First-principles data

FeSi-type RuSi, uniaxially strained by +1.5% along [111]
functional: PET-OMat-S (machine-learned potential)
average volume per atom: 13.4 Å^3/atom

ordered Ge0.9375Si0.0625 in No. 156, -2.4% (0001) biaxial strain
functional: PET-OMAD-S (machine-learned potential)
strain energy: 12.96 meV/atom
⟨σ∥⟩ (tension positive): -3.906 GPa

HfSSe in P3m1
functional: rev-vdW-DF2
average volume per atom: 23.2 Å^3/atom

CoPd3 in No. 123, at 4 gigapascals
functional: EAM (force field)
average volume per atom: 13.8 Å^3/atom

Ti3VO8 in C2/m
functional: SevenNet-0 (machine-learned potential)
average volume per atom: 10.6 Å^3/atom

Sn2PbSi2 in R3m
functional: DFT (PBEsol)
calculated band gap: 0.00 eV

Al3As2Sb in P3m1
functional: revPBE+D3(BJ)
wavenumber of the lowest-lying optical phonon at the Brillouin zone centre (negative if imaginary): 51.08 cm-1

ordered PdSn0.75Si0.25 in No. 146
functional: DFT (PBE)
ΔHf: -0.37 eV atom⁻¹

HfTaSe4, nanosheet, uniaxial strain of +2% in the sheet plane, transverse to the shortest primitive vector, no Poisson relaxation
functional: DFT (PBE)
mean density of states in a window of roughly ±0.2 eV centred on EF: 0.383 states/eV per atom
strain energy: 3.457 meV/atom
uniaxial membrane stress (negative in compression): 1.448 N/m

CuAu-type Ga0.5In0.5As, at 1.5 gigapascals
functional: PET-MAD-S 1.6+D3(BJ) (machine-learned potential)
average volume per atom: 24.6 Å^3/atom

ordered LuGa0.5Al0.5O3 in No. 8
functional: PBEsol+D3
remark: doubtful: it includes the strain energy of another functional's geometry
ΔHf: -2.94 eV atom⁻¹

MgSnSb2 in No. 46
functional: PBE+D3
ΔHf: -0.08 eV atom⁻¹

Sc3SbSe6, nanosheet
functional: DFT (PBE)
remark: doubtful
electron affinity: 5.22 eV

YSc3InN5 in Cmcm
functional: DFT (PBEsol)
average volume per atom: 12.2 Å^3/atom

CrSe2, sheet
functional: MACE-MPA-0 (machine-learned potential)
average in-plane Young's modulus of the sheet: 20.42 N/m

LuGa2AlO6 in Cm
functional: LAK
calculated minimum direct band gap: 3.557 eV

SrAl4 in I4/mmm, +0.8% biaxial strain in the (100) plane
functional: PET-MAD-S 1.6 (machine-learned potential)
strain energy: 0.816 meV/atom
⟨σ∥⟩ (tension positive): 0.777 GPa

TaNbC in No. 164, +0.75% (11-20) biaxial strain
functional: DFT-LDA
calculated band gap: 0.00 eV

MoReS4, nanosheet
functional: DFT (r2SCAN)
workfunction: 4.64 eV

ordered PbSe0.25Te0.75 in No. 166, uniaxially strained by +3% along [11-20]
functional: GFN1-xTB (tight binding)
strain energy: 4.464 meV/atom
uniaxial stress (tension positive): 1.665 GPa

Tl2MnGeTe4 in No. 121, (001) in-plane biaxial strain of +2.4%, no out-of-plane cell relaxation
functional: DFT (PBEsol)
largest single-site spin moment (m_max): 3.972 μ_B
strain energy: 4.644 meV/atom
⟨σ∥⟩ (tension positive): 1.166 GPa

Pb2SrTi3O9 in No. 38
functional: DFT (r2SCAN)
electron effective mass: 0.81 m0

WTiO4 in No. 65, (010) in-plane biaxial strain of +3%, no out-of-plane cell relaxation
functional: TPSS
mean density of states in a window of roughly ±0.2 eV centred on EF: 0.677 states/eV per atom

ordered Sn0.25Ge0.25Si0.5O2 in No. 5, -1% (010) biaxial strain
functional: DFT (r2SCAN)
average volume per atom: 14.9 Å^3/atom

Ir11Ni2Zn4C6 in No. 47
functional: DFT (PBE)
calculated lowest unoccupied minus highest occupied band energy on the Brillouin-zone sampling grid (can exceed the band gap, 0 if smaller than 0.1 eV): 0.00 eV

ordered Zr0.5Ti0.5Mo2N3 in No. 164
functional: DFT-LDA
mean density of states in a window of roughly ±0.4 eV centred on EF: 0.363 states/eV per atom

K2BaCo2F8 in No. 166
functional: PBE+U
ΔHf: -2.94 eV atom⁻¹

InCu7O4 in No. 10, uniaxially strained by -3% along [001]
functional: DFT (PBE)
remark: doubtful
harmonic average of the effective mass of holes over crystal directions: 1.116 m0

PbHfCSn in No. 25
functional: DFT-LDA
mean density of states in a window of roughly ±0.2 eV centred on EF: 0.431 states/eV per atom
average electron speed at the Fermi level: 5.314 10⁵ m/s

Ag4FCl3 in No. 123, +1% (110) biaxial strain
functional: rSCAN
calculated minimum direct band gap: 2.470 eV

S in P3121
functional: PET-MAD-S 1.6+D3(BJ) (machine-learned potential)
elastic stiffness coefficient c44: 7.77 GPa
isotropic Poisson ratio (VRH): 0.286
experiment: S (amorphous, glassy): Poisson's ratio = 0.379 (273 K)

NiAuSn8 in No. 21, -2% (001) biaxial strain
functional: optB88-vdW
remark: doubtful
mean density of states in a window of roughly ±0.2 eV centred on EF: 0.370 states/eV per atom